Relaxed structures from a DFT study of these cases:
- the sublimation Zn2(C10H24N3O)2(Me)2(s) → Zn2(C10H24N3O)2(Me)2(g) (C10H24N3O has SMILES CN(C)CC([O-])(CN(C)C)CN(C)C); molecular crystal
- the sublimation 1/2 Zn2(C10H24N3O)2(Me)2(s) → ZnC11H27N3O(g) (C10H24N3O has SMILES CN(C)CC([O-])(CN(C)C)CN(C)C); molecular crystal
- gaseous Zn2(C10H24N3O)2(Me)2 in the saturated vapor over solid Zn2(C10H24N3O)2(Me)2 (C10H24N3O has SMILES CN(C)CC([O-])(CN(C)C)CN(C)C); molecular crystal
- gaseous ZnC11H27N3O in the saturated vapor over solid Zn2(C10H24N3O)2(Me)2 (C10H24N3O has SMILES CN(C)CC([O-])(CN(C)C)CN(C)C); molecular crystal
- gaseous Zn2(C10H24N3O)2(Me)2 (C10H24N3O has SMILES CN(C)CC([O-])(CN(C)C)CN(C)C)
- gaseous ZnC11H27N3O, the monomer of Zn2(C10H24N3O)2(Me)2 (C10H24N3O has SMILES CN(C)CC([O-])(CN(C)C)CN(C)C)

They can include metastable forms, forms that only their symmetry keeps from distorting, and reference structures, such as a clean host or a free molecule. Many lattices were held, and may come from another functional.

A free molecule (11 C, 27 H, 3 N, 1 O and 1 Zn atoms), relaxed in rev-vdW-DF2:
43
pbc="F F F"
H 2.131 -1.253 0.583
H 3.021 -1.39 -0.969
H 1.967 -2.74 -0.415
H 1.796 -1.301 -3.04
H 0.034 -1.032 -3.044
H 0.692 -2.619 -2.529
H 0.14 -0.41 4.294
H 1.178 -0.292 2.835
H 1.202 -1.785 3.842
H -2.064 -2.936 2.72
H -1.886 -1.904 4.18
H -0.716 -3.219 3.854
H 2.284 2.102 -2.984
H 2.773 3.152 -1.634
H 3.615 1.615 -1.912
H -0.225 -2.131 0.234
H -1.137 -1.315 -1.066
H -1.486 0.322 2.551
H -2.207 -0.996 1.585
H -2.47 1.965 -2.523
H -1.502 0.464 -2.634
H -0.811 2.006 -3.207
H -0.259 3.742 -1.609
H -0.359 3.397 0.141
H -1.865 3.654 -0.807
H -2.447 0.523 -0.429
H -1.864 1.72 0.755
O 0.628 0.682 0.911
N 0.949 -1.008 -1.139
N -0.476 -1.558 2.596
Zn 1.343 1.188 -0.793
C 2.086 -1.637 -0.443
C 0.858 -1.522 -2.508
C 0.571 -0.979 3.436
C -1.33 -2.442 3.375
C 2.629 2.103 -1.936
C -0.297 -1.202 -0.362
C -1.245 -0.542 1.887
C -0.558 0.004 0.618
C -1.447 1.542 -2.437
C -0.841 3.226 -0.83
C -1.541 1.019 -0.033
N -0.867 1.784 -1.113
